We ran r2SCAN+D3(BJ) on tin silicide (Sn3Si2) (Imm2, #44) (under uniaxial strain of +1% in the [010] direction, other dimensions fixed) and found that its electronic DOS in a window of about ±0.2 eV centered on the Fermi energy is 0.037 states/eV per atom.
We ran DFT (LDA) on CdZn3TeSSe2 (Amm2, #38) and found that its volume is 24.0 Å3/atom.